{"formula": "P42/nmc-phase ZrO2 with 12.5% Ta cation substitution compensated by vacancies on 3.12% of the cation sites", "case": "stress-free, one quasi-random Zr27Ta4O64 cell", "xc": "HSE06 hybrid DFT", "remark": "the same calculation in r2SCAN+rVV10 missed its lab check; the tetragonal cell is distorted, and is tetragonal only on average", "average clamped static dielectric constant": 37.4, "smallest principal component of the clamped static dielectric tensor": 22.7, "intermediate principal clamped static permittivity ε^S": 39.6, "maximum principal static dielectric constant, strain-clamped": 50.0}
{"formula": "a-SiO2 with a surface OH coverage of 4.1 per nm²", "case": "reaction Ru(tmm)(CO)3 → Ru(tmm)(CO)2* + CO (Ru(tmm)(CO)3 = tricarbonyl(trimethylenemethane)ruthenium) at a full inhibitor layer of 1,3-dimethylimidazol-2-ylidene (bound by IMe + H* → C5H9N2*; 0.7 per nm²), 1.45 nm² cell", "xc": "r2SCAN+rVV10", "remark": "not checked against measurements; one patch of a glass that a learned potential made; the slab has a lower form", "ΔE_rxn (separated reactants → adsorbed products) [eV]": 0.33, "energy of the separated products relative to the separated reactants [eV]": 0.53}
{"formula": "fluorinated anatase TiO2(101), with 5.2 terminal F and 5.2 bridging F per nm²", "case": "band of the Ti-F stretch of F bonded to Ti (one mode per cell), 1.2 nm² cell", "xc": "rev-vdW-DF2", "remark": "such values missed their lab check in r2SCAN+rVV10", "harmonic vibrational frequency [cm^-1]": 759}
{"formula": "amorphous multicomponent oxide with In, Ga and Zn cations in a mole ratio of 4:2:3", "case": "O atom (neighbours Zn at 1.98 Å (which has 4 O), In at 2.06 Å (4 O), In at 2.18 Å (6 O), In at 2.20 Å (6 O); 3.22 Å from the defect) at an O vacancy (charge +1; the missing O was bonded to 3 In and 1 Zn; nearest metals Zn at 2.0 Å, In at 2.1 Å, In at 2.5 Å, In at 3.0 Å and Zn at 3.6 Å)", "xc": "LAK on r2SCAN geometries", "remark": "a learned potential made the glass; it may ionize in a larger cell; this form is never the stable one in HSE06", "site-projected s spin magnetisation (PAW sphere) [electrons]": 0.004, "p-electron spin moment of the atom within its PAW sphere [electrons]": 0.036}
{"formula": "dissociation of adsorbed RuO(OH) into adsorbed RuO2 and adsorbed H on the Ru/Si-terminated (110) surface of CsCl-type RuSi", "xc": "harmonic transition-state theory on r2SCAN+rVV10//rev-vdW-DF2", "remark": "the same calculation in rev-vdW-DF2 missed its lab check on barriers", "base-10 logarithm of the forward reaction rate constant in s⁻¹ at 200 °C": 0.2, "base-10 logarithm of the forward reaction rate constant in s⁻¹ at 300 °C": 2.4, "base-10 logarithm of the forward reaction rate constant in s⁻¹ at 400 °C": 4.0}
{"formula": "gas-phase dissociation Ru(allyl)(cod) → Ru(cod) + allyl", "case": "cod: 1,5-cyclooctadiene", "xc": "B2GP-PLYP-D3(BJ)//ωB97X-D3(BJ)", "remark": "not checked against measurements", "ΔE_diss(0 K) [eV]": 2.77}
{"formula": "wurtzite ZnO", "case": "stress-free", "xc": "r2SCAN+rVV10", "remark": "not checked against measurements; the wurtzite cell's phonons weren't tested", "energy relative to the rock-salt phase [meV per formula unit]": -148.6}
{"formula": "wurtzite GaN", "sg": "P63mc", "case": "Ni on Ga's site, charge -1, spin 1, about C1 symmetry, nucleus: Ni with 4 N at 2.01 to 2.03 Å, part of the defect and with the most spin", "xc": "HSE06 hybrid DFT", "remark": "not checked against measurements", "CQ(⁶¹Ni) [MHz]": -34.4, "EFG asymmetry (Vxx − Vyy)/Vzz": 0.64}
{"formula": "aqueous cleavage of the Si-Si bond of Si(SiH3)(PH2)(OH)-SiH3 (a cluster model of silicon with phosphorus) by HF2⁻", "case": "3 further explicit waters, etchant at 1 mol/L, associative path", "xc": "DLPNO-CCSD(T)/CBS//B3LYP-D4 plus ωB97M-V/SMD solvation", "remark": "this method missed its lab check; the change with temperature is unreliable", "lg(k/s⁻¹) per bond from Eyring theory at 80 °C and c(etchant) = 1 mol/L": -0.6}
{"formula": "the aqueous cleavage of the Si-Si bond of SiH(OSiH3)2-SiH3 (a cluster model of silicon's native oxide) by OH⁻", "case": "3 further explicit waters, etchant at 1 mol/L, associative path", "xc": "LC-ωPBE-D3(BJ)/SMD//B3LYP-D4", "remark": "this method missed its lab check; rough, as its top isn't a saddle", "ΔG‡ at 25 °C (maximum rise in G from the reactants or any prior minimum) [kJ/mol]": 43.9, "lg(k/s⁻¹) per bond from Eyring theory at 25 °C and c(etchant) = 1 mol/L": 5.1}
{"formula": "C-intercalated hcp Ru(0001) / hcp Ru(0001) junction at 3.5 C atoms per nm²", "case": "listed from the bottom up, close-packed rows parallel", "xc": "r2SCAN + Landauer transport", "remark": "this method missed its lab check on sharp joins of pure metals; an idealized interface", "resistance–area product (RA) [fΩ m²]": 0.407, "mean electron reflectivity [%]": 40.9, "area-normalized Landauer conductance [×10¹⁵ S/m²]": 1.004}
{"formula": "gaseous Mn(allyl)2", "case": "name: bis(allyl)manganese", "xc": "B2GP-PLYP-D3(BJ)//ωB97X-D3(BJ)", "remark": "not checked against measurements; a ground state's spin is unsure; spin-contaminated", "vertical IE [eV]": 6.51, "IP_ad (cation rearranges during geometry optimization) [eV]": 6.16, "electron affinity E(optimized neutral) − E(optimized anion) [eV]": 0.36}
{"formula": "the gas-phase dissociative electron attachment e⁻ + GaO2 → GaO⁻ + O", "xc": "ωB97M-V//ωB97X-D3(BJ)", "remark": "not checked against measurements", "thermodynamic threshold (T = 0 K) [eV]": 0.43}
{"formula": "wurtzite AlN with Mg on 8.33% of the cation sites and Ti on 8.33% of the cation sites", "case": "(0001) film at -3% biaxial strain, one quasi-random Al40Mg4Ti4N48 cell", "xc": "r2SCAN+rVV10", "mean net Bader charge of Al [e]": 2.50, "mean net Bader charge of Mg [e]": 1.69, "mean net Bader charge of Ti [e]": 2.03, "mean net Bader charge of N [e]": -2.40}
{"formula": "zinc-blende cadmium(II) sulfide", "case": "P interstitial defect (P_i)", "xc": "DD-RSH-CAM", "remark": "a lower state may be missing; a further charge may be stable; the guest may have taken a host atom's site; this method missed its lab check", "lower end of the stable charge-state range [e]": -1}
{"formula": "amorphous In-Ga-Zn oxide (In:Ga:Zn = 1:3:2)", "case": "O atom (bonded to 2 Ga and 1 Zn; 2.57 Å from the defect) at an O vacancy holding one H (charge +1; as H on metal; the missing O was bonded to 3 Ga; nearest metals Ga at 1.7 Å, Ga at 1.9 Å, Ga at 2.0 Å, Zn at 3.5 Å and Zn at 3.5 Å)", "xc": "HSE06 on r2SCAN geometries", "remark": "such values missed their lab check; a learned potential made the glass", "¹⁷O quadrupole coupling constant (C_Q) [MHz]": 5.18}
{"formula": "the reaction TiI4* + AlCl3* → AlCl3I* + TiI3* on Al-terminated γ-TiAl(110)", "xc": "harmonic transition-state theory on optB88-vdW//rev-vdW-DF2", "remark": "the same calculation in rev-vdW-DF2 missed its lab check on barriers; an adsorbed state has a lower form, perhaps behind a barrier; DFT didn't follow the whole path", "log10(kf/s⁻¹) at 200 °C, per site at unit coverages": 10.7, "log10(kf/s⁻¹) at 300 °C, per site at unit coverages": 10.9, "log10(kf/s⁻¹) at 400 °C, per site at unit coverages": 11.0}
{"formula": "cation-codoped polar orthorhombic Hf0.5Zr0.5O2 containing Ca (6.25% of cation sites) and Nb (12.5% of cation sites)", "case": "stress-free, one quasi-random Hf13Zr13Nb4Ca2O64 cell", "xc": "DFT-LDA", "remark": "not checked against measurements", "unit-cell dimension a [Å]": 5.200, "cell length b [Å]": 4.990, "cell parameter c [Å]": 5.020}
{"formula": "the reaction HCl* → Cl* + H* on Al-terminated θ-CuAl2(001) precovered with 5.5 Cl per nm²", "case": "1.46 nm² cell", "xc": "harmonic transition-state theory on rev-vdW-DF2", "remark": "this method missed its lab check on clean surfaces' barriers; any barrier to entering the layer is left out", "log10 γ (reaction probability per gas-phase collision with the surface, no blocking by the layer, 300 °C)": -2.4}
{"formula": "amorphous Ga-Zn oxide (Ga:Zn = 5:1)", "case": "O atom (bonded to 3 Ga; 2.92 Å from the defect) at an O vacancy holding one H (charge +1; as H on metal; the missing O was bonded to 3 Ga; nearest metals Ga at 1.8 Å, Ga at 2.2 Å, Ga at 2.4 Å, Ga at 3.3 Å and Ga at 3.5 Å)", "xc": "LAK on r2SCAN geometries", "remark": "such values missed their lab check; a learned potential made the glass", "¹⁷O quadrupole coupling constant (C_Q) [MHz]": 4.73}
{"formula": "amorphous InGaZnO4", "case": "O atom (neighbours Zn at 1.97 Å (which has 5 O), Zn at 2.00 Å (4 O), In at 2.12 Å (5 O), Ga at 2.18 Å (5 O); 3.47 Å from the defect) at an O vacancy (charge +1; the missing O was bonded to 2 In, 1 Ga and 1 Zn; nearest metals Zn at 2.2 Å, In at 2.3 Å, In at 2.3 Å, Ga at 2.5 Å and Zn at 3.3 Å)", "xc": "LAK on r2SCAN geometries", "remark": "not checked against measurements; a learned potential made the glass; the structure isn't a minimum in HSE06; it may ionize in a larger cell; this form is never the stable one in HSE06", "one-third of the trace of the ¹⁷O hyperfine tensor [MHz]": -63.5, "¹⁷O hyperfine tensor eigenvalue closest to zero [MHz]": -53.2, "¹⁷O hyperfine principal value (intermediate in magnitude) [MHz]": -53.7, "largest-magnitude ¹⁷O A-tensor principal component [MHz]": -83.6}
{"formula": "wolfram", "sg": "Im-3m", "case": "in tension along [100], other stresses relaxed", "xc": "r2SCAN meta-GGA", "deformation energy ΔE at 1% strain in tension [meV/atom]": 2.2, "deformation energy ΔE at 2.5% strain in tension [meV/atom]": 13.4, "deformation energy ΔE at 5% strain in tension [meV/atom]": 49.7, "deformation energy ΔE at 7.5% strain in tension [meV/atom]": 103.6, "deformation energy ΔE at 10% strain in tension [meV/atom]": 169.9, "deformation energy ΔE at 12.5% strain in tension [meV/atom]": 241.1}
{"formula": "the gas-phase dissociation Zn(MeCp)⁻ (rearranged) → Zn + MeCp⁻", "xc": "ωB97M-V//ωB97X-D3(BJ)", "remark": "not checked against measurements", "reaction energy for dissociation at 0 K [eV]": 0.73}
{"formula": "wurtzite AlN with Mg on 8.33% of the cation sites and Zr on 8.33% of the cation sites", "case": "(0001) film at 0% biaxial strain, one quasi-random Al40Mg4Zr4N48 cell", "xc": "DFT (PBEsol)", "remark": "not checked against measurements", "piezoelectrically stiffened longitudinal sound velocity along the c axis [km/s]": 9.51}